DFT results

formula; system; theory; remark; ΔE_sol per atom from N2(g) at the lowest-energy site [eV]
an extra N atom in amorphous Ru80P20; in one cell, at the most stable site, with nearby atoms Ru 1.94, Ru 1.95, Ru 1.97, Ru 2.05, Ru 2.17 Å away, without zero-point energy; DFT (r2SCAN); "not checked against measurements; a learned potential made the glass"; 0.62